Simulation summary

a lone Ge ad-atom on Mo(100) was studied in PBEsol, where its place-exchange energy with a surface atom equals 1.077 eV.
a single Co adatom on Ta(110) with Cu in a quarter of its top layer was studied in r2SCAN+rVV10 (remark: the adatom is metastable, as it's lower once it enters or rearranges the surface; functionals disagree on its spin; the added element's arrangement is assumed), where its place-exchange energy with a surface atom equals -0.561 eV.
a lone Co ad-atom on Ti(0001) was studied in PBEsol (remark: the adatom is metastable, as it's lower once it enters or rearranges the surface; the program warned about an electronic state; functionals disagree on its spin), where its place-exchange energy with a surface atom equals -0.328 eV.
Within PBEsol, an isolated Co atom adsorbed on Cu(111) covered by two pseudomorphic Ru overlayers (remark: the adatom is partly embedded, or the surface buckles under it; probably depends on the cell's size; the added element's arrangement is assumed) is found to have a place-exchange energy with a surface atom of 0.276 eV.